Computed values

CSe2 (Cmce), under an applied pressure of 1 GPa by DFT (LDA) => V/N 22.8 Å^3/atom
Ta4NbMo5 (P4/mmm), +0.75% shear strain between [100] and [001] by DFT-PBEsol => calculated bandgap energy 0.00 eV
CuHg2GaTe4 (I-4) by MACE-MPA-0 (machine-learned potential) (remark: without LO-TO splitting) => ω_max(Γ) 174 cm-1
Co2Pd3Fe (Pmm2), -1% uniaxial strain along [001] by DFT-PBEsol => V/N 12.9 Å^3/atom
InGa3SbAs3 (P1) by PET-OMat-S (machine-learned potential) => elastic Debye temperature θ_D 268.8 K
Mg2Al2CdS6 (C2/m) by DFT-HSE06 (remark: doubtful: it includes the strain energy of another functional's geometry) => enthalpy of formation -1.17 eV per atom
Pd6AuAg (P4/mmm), lattice parameters set to Pd6AuCu values by DFT-PBEsol => modulus of rigidity (Hill average) 69.78 GPa, modulus of elasticity (Hill average) 190.4 GPa, single-crystal elastic constant C11 287.6 GPa, single-crystal elastic constant C12 203.5 GPa, single-crystal elastic constant C13 209.3 GPa, single-crystal elastic constant C33 286.3 GPa
R-phase NiTi (P-3), uniaxial strain ∥ [0001]: -1% by DFT-r2SCAN => ⟨ε_⊥⟩ 0.402 %